DFT results

NiAl (Pm$\bar{3}$m, cubic), vacancy-assisted tantalum migration, on Al's site, paired with a vacancy of Al | r2SCAN | Bader charge on Ta in the most stable configuration 1.20 e | magnetic moment of the tantalum atom in the minimum-energy configuration 0.0 μB | relaxation volume Ω$_{rel}$ of the lowest-energy state -0.1 Å³ | closest Ta-Ni contact in the lowest-energy structure 2.48 Å | closest Ta-Al contact in the lowest-energy structure 2.91 Å
bare Si(100), with buckled dimers (p(2×2)), C atom (bonded to 2 H, O and C) of intact adsorbed EtOH, coverage 0.85 per nm² | PBEsol ΔSCF on r²SCAN+rVV10 geometries (remark: less sure, as electrons probably drifted into a level that the hole pulls down) | binding energy E$_{b}$ of the carbon 1s level with respect to the vacuum level of the surface without adsorbates (calibrated to one measured line) 292.16 eV
4H-SiC (P6$_{3}$mc, hexagonal), silicon–carbon divacancy, 4H polytype, charge 0, spin 1, on the hexagonal site of Si and the quasi-cubic site of C, about Cs symmetry, nucleus: C with 4 Si at 1.88 to 1.91 Å, 2.97 Å from the atom with the most spin, mean of 2 alike | r²SCAN on HSE06 geometries (remark: the ground state is unsure; in a test radical the isotropic part was over 25% off the all-electron value) | ¹³C Fermi contact term a 7.47 MHz | dipolar ¹³C hyperfine coupling constant T (A∥ = a$_{iso}$ + 2T) 1.65 MHz
gaseous Hf(NHMe)(OMe)3, name: trimethoxo(methylamido)hafnium | B2GP-PLYP-D3(BJ)//ωB97X-D3(BJ) (remark: not checked against measurements; the ion is at best metastable) | EA_adiab -0.62 eV | vertical electron detachment energy of the anion 0.39 eV
amorphous In-Ga-Zn oxide (In:Ga:Zn = 3:1:2), In atom (bonded to 5 O at 2.06 to 2.29 Å), defect-free, quenched sample 1 | r2SCAN (remark: such values missed their lab check, which had only other elements; a learned potential made the glass) | ¹¹⁵In quadrupolar coupling constant C_Q -240 MHz | quadrupole asymmetry parameter η 0.29
formation of the FeS⁺/S⁻ ion pair in electron collisions with free FeS$_{2}$ molecules | ωB97M-V//ωB97X-D3(BJ) (remark: not checked against measurements; a ground state's spin is unsure; spin-contaminated) | minimum energy thermochemically required for the reaction at 0 K 8.97 eV
isolated neutral C–Co diatomic system, lowest electronic state found, relative to the separate atoms | scalar-relativistic MP2 (remark: not checked against measurements; far from CCSD(T), as second order isn't enough) | pair potential V(r) at r = 1 Å 9.600 eV | pair potential V(r) at r = 1.1 Å 1.835 eV | pair potential V(r) at r = 1.2 Å -3.099 eV | pair potential V(r) at r = 1.3 Å -6.129 eV | pair potential V(r) at r = 1.4 Å -7.714 eV
AlN (P6$_{3}$mc, hexagonal), primary N recoil, wurtzite structure, bonded to 4 Al, 192-atom cell at 0 K, kicked about 3° off [0001], 69° from pointing at a bonded neighbour, on a line that passes 0.2 Å from the Al atom 3.1 Å ahead, one trajectory after a recoil of 74 eV | r²SCAN molecular dynamics | kinetic energy of the primary knock-on atom at 25.91 fs 5.88 eV | kinetic energy of the primary knock-on atom at 38.98 fs 0.78 eV | kinetic energy of the primary knock-on atom at 60.11 fs 0.79 eV | kinetic energy of the primary knock-on atom at 86.79 fs 0.31 eV | kinetic energy of the primary knock-on atom at 131.58 fs 1.02 eV | kinetic energy of the primary knock-on atom at 195.49 fs 0.34 eV
reaction RuCl* + H* → Ru* + HCl* on Ru(0001) | harmonic transition-state theory on RPBE//rev-vdW-DF2 (remark: probably too high; only an estimate, as no saddle converged) | log₁₀(k$_{1}$/s⁻¹), forward step, per site with θ = 1 for each adsorbed reactant, T = 200 °C -7.4 | log₁₀(k$_{1}$/s⁻¹), forward step, per site with θ = 1 for each adsorbed reactant, T = 300 °C -3.5 | log₁₀(k$_{1}$/s⁻¹), forward step, per site with θ = 1 for each adsorbed reactant, T = 400 °C -0.8 | 300 °C reverse rate constant per site at unit coverages, log10(k/s⁻¹) 13.1
ZrBr$_{2}$ (R$\bar{3}$, rhombohedral) | optB88-vdW//rev-vdW-DF2 (remark: not checked against measurements; has imaginary modes; open d shells are described poorly without a U) | enthalpy of formation at 298 K from solid Zr and Br$_{2}$ gas at 1 bar (harmonic approximation) -1.539 eV atom⁻¹
amorphous oxide with a metal composition of In:Ga:Zn = 3:1:1, 14 Ga atoms, defect-free, quenched sample 4 | r2SCAN (remark: such values missed their lab check; a learned potential made the glass) | mean absolute C_Q(⁷¹Ga) (all sites) 19.9 MHz | average absolute nuclear quadrupole coupling constant (C_Q) of ⁷¹Ga for the 12 sites with 4-fold oxygen coordination 21.2 MHz
Cr-doped tetragonal (P42/nmc) Hf$_{0.5}$Zr$_{0.5}$O$_{2}$ with Cr on 6.25% of cation sites and compensating vacancies on 1.56% of O sites, stress-free, one quasi-random Hf15Zr15Cr2O63 cell | HSE06 (remark: not checked against measurements; the tetragonal cell is distorted, and is tetragonal only on average) | smallest of the three pseudocubic lattice parameters 5.068 Å | middle pseudocubic lattice parameter 5.088 Å | long-axis lattice parameter of the pseudocubic cell 5.206 Å
Cu (Fm$\bar{3}$m, cubic), Mn solute–vacancy exchange jump into a neighboring Cu site, 2.53 Å jump with fractional vector 0, 0.5, 0.5 | RPBE + a wind-force scattering model (remark: the same calculation in r2SCAN missed its lab check; the functionals differ widely) | electron-wind coefficient K = Z*$_{wind}$ ρ for current along the jump (negative for a push along the electron flow) -60 μΩ-cm
second transition state for Ge–O bond breaking in GeO$_{2}$ wet etching by aqueous HF with H$_{3}$O⁺ (cluster model GeCl$_{2}$(OH)-OGeH$_{3}$), 3 further explicit waters, etchant at 1 mol/L, its parts already together, associative path; at this point: H transfer | ωB97M-V/SMD//B3LYP-D4 | Ge(central)–O(leaving) Wiberg index 0.66 | IAO charge on the central Ge atom 1.49 e | leaving-oxygen IAO charge -0.82 e
amorphous oxide with a metal composition of In:Ga:Zn = 2:2:1, O atom (bonded to 3 In; 3.93 Å from the defect) at interstitial H (charge -1; as H on metal; nearest metals Ga at 1.8 Å, In at 1.9 Å, Ga at 2.8 Å, In at 3.1 Å and In at 3.3 Å) | HSE06 on r²SCAN geometries (remark: such values missed their lab check; a learned potential made the glass; usually not the lowest form at this charge) | ¹⁷O quadrupole coupling constant (C_Q) 5.59 MHz
the reaction AlHCl2* → AlHCl* + Cl* on Al-terminated Al3Ti(110) | harmonic transition-state theory on optB88-vdW//rev-vdW-DF2 (remark: the same calculation in rev-vdW-DF2 missed its lab check on barriers) | 200 °C forward rate constant, log10(k/s⁻¹) 9.4 | 300 °C forward rate constant, log10(k/s⁻¹) 10.0 | 400 °C forward rate constant, log10(k/s⁻¹) 10.5 | 300 °C reverse rate constant per site at unit coverages, log10(k/s⁻¹) 12.2 | log10 of the reactive uptake coefficient per gas-surface collision at T = 300 °C 0.0
aqueous [Zr(C2H3O2)2(OH)2(H2O)], pentagonal bipyramidal, singlet, ligand bound by 4 carboxyl O; ligand, in any protonation state: acetate | ωB97M-V/SMD//B3LYP-D4 with 12 explicit outer waters | intrinsic atomic orbital charge summed over the explicit outer waters 0.04 e
SiH$_{2}$F$_{2}$ on the Si/Ti-terminated C54 TiSi$_{2}$(131) surface (a < b < c setting) | detailed balance with unit sticking on optB88-vdW//rev-vdW-DF2 (remark: the same calculation in rev-vdW-DF2 missed its lab check on binding energies; some starts fell apart, so it may be short-lived) | common logarithm of the desorption rate coefficient k$_{des}$ in s⁻¹ at 200 °C 4.6 | common logarithm of the desorption rate coefficient k$_{des}$ in s⁻¹ at 300 °C 6.7 | common logarithm of the desorption rate coefficient k$_{des}$ in s⁻¹ at 400 °C 8.1
amorphous InGaZnO4 of low density (5.24 g/cm³), O atom (bonded to 2 In and 2 Zn; 2.96 Å from the defect) at interstitial H (charge -1; as H on metal; nearest metals Zn at 1.6 Å, Zn at 1.7 Å, Ga at 2.7 Å, Zn at 3.1 Å and In at 3.1 Å) | LAK on r²SCAN geometries (remark: such values missed their lab check; a learned potential made the glass; usually not the lowest form at this charge) | ¹⁷O quadrupole coupling constant (C_Q) -3.24 MHz
α-Al$_{2}$O$_{3}$ (0001), hydroxylated to 15.3 bridging OH per nm², with 1.5 HCl adsorbed per nm², reaction HCl(g) → HCl(surface, split or whole), 1.37 nm² cell | HSE06//r²SCAN+rVV10 (remark: not checked against measurements) | mean differential reaction energy over the range from zero to this coverage -0.70 eV | average reaction energy from 0.7 per nm² to this coverage -0.58 eV
wurtzite CdSe (P63mc), Na on Cd's site | HSE06 + a hydrogenic model with r²SCAN's band mass (remark: spin-orbit coupling matters here, and is left out; not checked against measurements) | charge-state transition level (0/-) referenced to the VBM 0.10 eV | charge-state transition level (0/-) under the CBM 1.49 eV; vs measured: CdSe (P63mc): defect level above the valence band 0.109 eV (for Na, acceptor)
Si-terminated TiSi(210) slab with SiClI adsorbed (bulk axes b < c < a) | rev-vdW-DF2 | adsorbate net charge from Bader charge analysis -0.62 e | adsorption-induced work function shift Δφ for a surface area of 0.97 nm² per adsorbate 0.05 eV | ω$_{max}$ of the adsorbate (harmonic) 357 1/cm
indium- and tantalum-doped TiO$_{2}$ anatase (2 In and 2 Ta in place of titanium in 8 formula units), lowest arrangement found, stress-free, space group P-1 | LDA (remark: not checked against measurements) | calculated band gap E$_{g}$ 2.2 eV
perovskite CaZrO3, (110) film at 0% biaxial strain, space group P-1, pseudocubic axes a ≤ b, single domain at 0 K and fixed strain | LDA (remark: not checked against measurements) | smallest principal component of the static permittivity tensor 27.8 | intermediate principal static dielectric constant 29.1 | largest principal zero-frequency dielectric constant 62.4
non-crystalline SiO$_{2}$, reaction Si-O + NH3 → Si-NH2 + H-O of one molecule with one Si-O bond, at one 1.63 Å bond picked as typical, with the attacked Si bonded to 4 O, and the leaving O to 2 Si at an angle of 125° to the bond | r²SCAN on r²SCAN+rVV10 geometries (remark: the same calculation in r2SCAN+rVV10 missed its lab check on reaction energies; a learned potential made the glass; other bonds change too) | ΔE$_{rxn}$ (vs. free molecule + empty glass, negative = favourable) 1.18 eV
ZnO, zinc-site indium, charge +1, no free-carrier scattering, 1e20 defects/cm³ | r²SCAN + T-matrix and Boltzmann transport (remark: this method missed its lab check on dopants that give free carriers; the defect's scattering is probably a little low) | mean phonon-defect scattering rate τ⁻¹ at 1.5 THz from the force-constant perturbation V$_{K}$ alone 0.95 ns⁻¹ | mean phonon-defect scattering rate τ⁻¹ at 2 THz from the force-constant perturbation V$_{K}$ alone 4.1 ns⁻¹ | mean phonon-defect scattering rate τ⁻¹ at 3 THz from the force-constant perturbation V$_{K}$ alone 22 ns⁻¹ | mean phonon-defect scattering rate τ⁻¹ at 4 THz from the force-constant perturbation V$_{K}$ alone 10 ns⁻¹
Si0.5Ge0.5(100)-(2×1), with one H on each dimer atom, etch step (*Si)SiF3 + HF(g) → *SiH + SiF4(g) (HF breaking the last Si-Si back bond; once the site has reacted with 2 HF), at the Si that starts bonded to F at 1.58, F at 1.59, F at 1.59 and Si at 2.33 Å, whose 2.33 Å bond breaks, 1.22 nm² cell | HSE06-D3(BJ)//r²SCAN+rVV10 (remark: its k-points omit Γ, so the gap may be too wide; may include the relief of strain in an etched pit; one random arrangement of the alloy) | calculated E$_{g}$ (thin slab with surface states, after the step, any gaseous product desorbed) 2.23 eV | highest occupied orbital energy ε$_{HOMO}$ of the slab relative to E$_{vac}$ (post-step, any volatile product removed) -5.29 eV | vacuum-aligned lowest unoccupied level of the product slab, free of gaseous products -3.06 eV
the second transition state in the aqueous cleavage of the Si-Si bond of SiH2(OH)-SiH2BH3⁻ (a cluster model of boron-doped silicon) by HF, 3 further explicit waters, etchant at 1 mol/L, associative path; at this point: Si-Si breaks and H transfer | B3LYP-D4/C-PCM | internuclear distance of the scissile Si–Si bond to the leaving group 2.937 Å | absolute value of the imaginary frequency 419 1/cm
isolated neutral Li–Mn diatomic system, lowest electronic state found, classical scattering by the repulsive part of the potential, by centre-of-mass energy | scalar-relativistic r²SCAN (remark: not checked against measurements) | transport cross section at 100 eV 1.49 Å² | transport cross section at 300 eV 0.735 Å² | transport cross section at 1000 eV 0.298 Å² | transport cross section at 3000 eV 0.111 Å²
hexagonal La$_{2}$O$_{3}$, interstitial silver atom, in the lowest form on its migration path | HSE06 (remark: not checked against measurements) | min eig(P$_{ij}$), elastic dipole tensor, q = +1, E$_{F}$ − E$_{VBM}$ = 0 (positive for expansion) 8.9 eV | middle eigenvalue of the elastic dipole tensor, charge state +1, E$_{F}$ at the valence band maximum (positive for lattice expansion) 8.9 eV | P$_{1}$ in the +1 charge state for E$_{F}$ = E$_{v}$ (elastic dipole principal values ordered P$_{1}$ ≥ P$_{2}$ ≥ P$_{3}$, positive for dilatation of the crystal) 9.5 eV
OH-terminated anatase TiO$_{2}$(001) (4.7 terminal OH nm⁻²), adsorbed product of the step O-H* + InMe3 → O-InMe2* + CH4, coverage 0.78 per nm² | r²SCAN on r²SCAN+rVV10 geometries (remark: the real surface's full reconstruction is left out; the product may have lower forms) | ΔE$_{vac}$ relative to the adsorbate-free surface -0.29 eV
beta-Si$_{3}$N$_{4}$, silicon-site hafnium, net spin 1 μB at charge -1 and 0 μB at charge -2 | HISS (remark: this method missed its lab check) | charge-state transition level (-/2-) referenced to the VBM 5.70 eV | charge-state transition level (-/2-) under the CBM 0.92 eV